FeGaPt6 (space group #123) | r²SCAN (remark: metallic, and in good metals electrons carry most of the heat) | B/G ratio: 2.93 | longitudinal wave speed cL: 4.42 km s⁻¹ | transverse sound velocity: 2.14 km s⁻¹ | average sound speed v_avg: 2.40 km s⁻¹ | Debye temperature TD: 292 K | minimum phonon thermal conductivity: 0.80 W/m-K
Y4GaPTe2 (space group P2/m) | r2SCAN+rVV10 (remark: metallic, and in good metals electrons carry most of the heat) | B/G ratio: 1.63 | longitudinal wave speed cL: 4.74 km s⁻¹ | transverse sound velocity: 2.75 km s⁻¹ | average sound speed v_avg: 3.06 km s⁻¹ | Debye temperature TD: 305 K | minimum phonon thermal conductivity: 0.64 W/m-K
AlGaPd (space group #216) | r²SCAN (remark: metallic, and in good metals electrons carry most of the heat) | B/G ratio: 4.27 | longitudinal wave speed cL: 4.88 km s⁻¹ | transverse sound velocity: 2.06 km s⁻¹ | average sound speed v_avg: 2.33 km s⁻¹ | Debye temperature TD: 269 K | minimum phonon thermal conductivity: 0.75 W/m-K
δ-Gd2O7Si2 (space group #62) | r²SCAN | B/G ratio: 1.90 | longitudinal wave speed cL: 6.00 km s⁻¹ | transverse sound velocity: 3.33 km s⁻¹ | average sound speed v_avg: 3.71 km s⁻¹ | Debye temperature TD: 467 K | minimum phonon thermal conductivity: 1.3 W/m-K
La3Mg3IrIn2 (space group P-62m) | r²SCAN (remark: metallic, and in good metals electrons carry most of the heat) | B/G ratio: 1.99 | longitudinal wave speed cL: 3.67 km s⁻¹ | transverse sound velocity: 2.01 km s⁻¹ | average sound speed v_avg: 2.24 km s⁻¹ | Debye temperature TD: 223 K | minimum phonon thermal conductivity: 0.48 W/m-K
GaGe3La2Pd4 (space group #115) | r²SCAN (remark: metallic, and in good metals electrons carry most of the heat) | B/G ratio: 3.31 | longitudinal wave speed cL: 4.38 km s⁻¹ | transverse sound velocity: 2.03 km s⁻¹ | average sound speed v_avg: 2.29 km s⁻¹ | Debye temperature TD: 253 K | minimum phonon thermal conductivity: 0.65 W/m-K
AlCuPtZr (space group #216) | r²SCAN (remark: metallic, and in good metals electrons carry most of the heat) | B/G ratio: 5.54 | longitudinal wave speed cL: 4.59 km s⁻¹ | transverse sound velocity: 1.75 km s⁻¹ | average sound speed v_avg: 1.99 km s⁻¹ | Debye temperature TD: 235 K | minimum phonon thermal conductivity: 0.71 W/m-K
MgCoCrS4 (space group Imma) | r²SCAN | B/G ratio: 2.43 | longitudinal wave speed cL: 6.47 km s⁻¹ | transverse sound velocity: 3.34 km s⁻¹ | average sound speed v_avg: 3.74 km s⁻¹ | Debye temperature TD: 426 K | minimum phonon thermal conductivity: 1.1 W/m-K
CaPtSb (space group Pnma) | r²SCAN (remark: metallic, and in good metals electrons carry most of the heat) | B/G ratio: 2.27 | longitudinal wave speed cL: 4.05 km s⁻¹ | transverse sound velocity: 2.13 km s⁻¹ | average sound speed v_avg: 2.38 km s⁻¹ | Debye temperature TD: 252 K | minimum phonon thermal conductivity: 0.58 W/m-K
CaPRh2Si (space group #107) | r²SCAN (remark: metallic, and in good metals electrons carry most of the heat) | B/G ratio: 1.69 | longitudinal wave speed cL: 6.22 km s⁻¹ | transverse sound velocity: 3.58 km s⁻¹ | average sound speed v_avg: 3.97 km s⁻¹ | Debye temperature TD: 469 K | minimum phonon thermal conductivity: 1.2 W/m-K
Ag2MgSr2 (space group #12) | r²SCAN (remark: metallic, and in good metals electrons carry most of the heat) | B/G ratio: 2.51 | longitudinal wave speed cL: 3.17 km s⁻¹ | transverse sound velocity: 1.62 km s⁻¹ | average sound speed v_avg: 1.81 km s⁻¹ | Debye temperature TD: 174 K | minimum phonon thermal conductivity: 0.37 W/m-K
Ca2Pt4ZnGa3 (space group P-4m2) | r²SCAN (remark: metallic, and in good metals electrons carry most of the heat) | B/G ratio: 3.50 | longitudinal wave speed cL: 4.00 km s⁻¹ | transverse sound velocity: 1.82 km s⁻¹ | average sound speed v_avg: 2.05 km s⁻¹ | Debye temperature TD: 231 K | minimum phonon thermal conductivity: 0.61 W/m-K
La6Se8Y (space group #225) | r2SCAN+rVV10 (remark: metallic, and in good metals electrons carry most of the heat) | B/G ratio: 1.92 | longitudinal wave speed cL: 4.35 km s⁻¹ | transverse sound velocity: 2.41 km s⁻¹ | average sound speed v_avg: 2.68 km s⁻¹ | Debye temperature TD: 259 K | minimum phonon thermal conductivity: 0.54 W/m-K
Mg3In2 (space group R-3m) | r²SCAN (remark: metallic, and in good metals electrons carry most of the heat) | B/G ratio: 2.33 | longitudinal wave speed cL: 4.05 km s⁻¹ | transverse sound velocity: 2.11 km s⁻¹ | average sound speed v_avg: 2.36 km s⁻¹ | Debye temperature TD: 246 K | minimum phonon thermal conductivity: 0.56 W/m-K
Rh2ScSn2 (space group #59) | r²SCAN (remark: metallic, and in good metals electrons carry most of the heat) | B/G ratio: 2.29 | longitudinal wave speed cL: 4.94 km s⁻¹ | transverse sound velocity: 2.60 km s⁻¹ | average sound speed v_avg: 2.90 km s⁻¹ | Debye temperature TD: 323 K | minimum phonon thermal conductivity: 0.79 W/m-K
O8P2SnTi (space group #11) | r²SCAN | B/G ratio: 2.05 | longitudinal wave speed cL: 4.87 km s⁻¹ | transverse sound velocity: 2.65 km s⁻¹ | average sound speed v_avg: 2.96 km s⁻¹ | Debye temperature TD: 370 K | minimum phonon thermal conductivity: 1.0 W/m-K
Y2Rh5ZnGe2 (space group P4/mbm) | r²SCAN (remark: metallic, and in good metals electrons carry most of the heat) | B/G ratio: 2.84 | longitudinal wave speed cL: 4.99 km s⁻¹ | transverse sound velocity: 2.44 km s⁻¹ | average sound speed v_avg: 2.74 km s⁻¹ | Debye temperature TD: 321 K | minimum phonon thermal conductivity: 0.85 W/m-K
Mg5Rh6Sb (space group #71) | r²SCAN (remark: metallic, and in good metals electrons carry most of the heat) | B/G ratio: 1.73 | longitudinal wave speed cL: 5.58 km s⁻¹ | transverse sound velocity: 3.19 km s⁻¹ | average sound speed v_avg: 3.54 km s⁻¹ | Debye temperature TD: 428 K | minimum phonon thermal conductivity: 1.1 W/m-K
Nd2O7Ru2 (space group #227) | r²SCAN | B/G ratio: 2.34 | longitudinal wave speed cL: 6.64 km s⁻¹ | transverse sound velocity: 3.47 km s⁻¹ | average sound speed v_avg: 3.88 km s⁻¹ | Debye temperature TD: 495 K | minimum phonon thermal conductivity: 1.4 W/m-K
BaSi2-type BaGe2 | r²SCAN | B/G ratio: 1.66 | longitudinal wave speed cL: 3.36 km s⁻¹ | transverse sound velocity: 1.94 km s⁻¹ | average sound speed v_avg: 2.15 km s⁻¹ | Debye temperature TD: 205 K | minimum phonon thermal conductivity: 0.41 W/m-K
AlNO2Zn2 (space group #36) | r²SCAN | B/G ratio: 2.48 | longitudinal wave speed cL: 7.09 km s⁻¹ | transverse sound velocity: 3.63 km s⁻¹ | average sound speed v_avg: 4.07 km s⁻¹ | Debye temperature TD: 541 K | minimum phonon thermal conductivity: 1.6 W/m-K
GaGe2La4 (space group #122) | r²SCAN (remark: metallic, and in good metals electrons carry most of the heat) | B/G ratio: 2.54 | longitudinal wave speed cL: 3.50 km s⁻¹ | transverse sound velocity: 1.78 km s⁻¹ | average sound speed v_avg: 1.99 km s⁻¹ | Debye temperature TD: 192 K | minimum phonon thermal conductivity: 0.41 W/m-K
Mo4Nb5W (space group #123) | r²SCAN (remark: metallic, and in good metals electrons carry most of the heat) | B/G ratio: 2.96 | longitudinal wave speed cL: 5.72 km s⁻¹ | transverse sound velocity: 2.76 km s⁻¹ | average sound speed v_avg: 3.10 km s⁻¹ | Debye temperature TD: 361 K | minimum phonon thermal conductivity: 0.96 W/m-K
Ba6O15Rh5 (space group #155) | r²SCAN | B/G ratio: 2.07 | longitudinal wave speed cL: 4.78 km s⁻¹ | transverse sound velocity: 2.59 km s⁻¹ | average sound speed v_avg: 2.89 km s⁻¹ | Debye temperature TD: 348 K | minimum phonon thermal conductivity: 0.91 W/m-K
Co8La3P8Sr (space group #123) | r²SCAN (remark: metallic, and in good metals electrons carry most of the heat) | B/G ratio: 1.95 | longitudinal wave speed cL: 5.45 km s⁻¹ | transverse sound velocity: 3.01 km s⁻¹ | average sound speed v_avg: 3.36 km s⁻¹ | Debye temperature TD: 396 K | minimum phonon thermal conductivity: 1.0 W/m-K
Nb5S20V3 (space group #8) | r2SCAN+rVV10 | B/G ratio: 1.33 | longitudinal wave speed cL: 4.51 km s⁻¹ | transverse sound velocity: 2.76 km s⁻¹ | average sound speed v_avg: 3.05 km s⁻¹ | Debye temperature TD: 339 K | minimum phonon thermal conductivity: 0.78 W/m-K
Cu9GaZn2 (space group #123) | r²SCAN (remark: metallic, and in good metals electrons carry most of the heat) | B/G ratio: 3.25 | longitudinal wave speed cL: 4.85 km s⁻¹ | transverse sound velocity: 2.26 km s⁻¹ | average sound speed v_avg: 2.55 km s⁻¹ | Debye temperature TD: 332 K | minimum phonon thermal conductivity: 1.0 W/m-K
Cu2AgIn (space group Imm2) | r²SCAN (remark: metallic, and in good metals electrons carry most of the heat) | B/G ratio: 4.18 | longitudinal wave speed cL: 3.97 km s⁻¹ | transverse sound velocity: 1.69 km s⁻¹ | average sound speed v_avg: 1.91 km s⁻¹ | Debye temperature TD: 229 K | minimum phonon thermal conductivity: 0.66 W/m-K
Be2O10P3Rb (space group #15) | r²SCAN | B/G ratio: 1.56 | longitudinal wave speed cL: 5.37 km s⁻¹ | transverse sound velocity: 3.16 km s⁻¹ | average sound speed v_avg: 3.50 km s⁻¹ | Debye temperature TD: 440 K | minimum phonon thermal conductivity: 1.2 W/m-K
IrMgRhV (space group #99) | r²SCAN (remark: metallic, and in good metals electrons carry most of the heat) | B/G ratio: 2.14 | longitudinal wave speed cL: 5.13 km s⁻¹ | transverse sound velocity: 2.75 km s⁻¹ | average sound speed v_avg: 3.07 km s⁻¹ | Debye temperature TD: 377 K | minimum phonon thermal conductivity: 1.0 W/m-K
Mo7Ta3 (space group #12) | r²SCAN (remark: metallic, and in good metals electrons carry most of the heat) | B/G ratio: 2.34 | longitudinal wave speed cL: 5.67 km s⁻¹ | transverse sound velocity: 2.96 km s⁻¹ | average sound speed v_avg: 3.31 km s⁻¹ | Debye temperature TD: 389 K | minimum phonon thermal conductivity: 1.0 W/m-K
Ga4Ni2Ti3 (space group #12) | r²SCAN (remark: metallic, and in good metals electrons carry most of the heat) | B/G ratio: 1.73 | longitudinal wave speed cL: 5.95 km s⁻¹ | transverse sound velocity: 3.40 km s⁻¹ | average sound speed v_avg: 3.78 km s⁻¹ | Debye temperature TD: 463 K | minimum phonon thermal conductivity: 1.2 W/m-K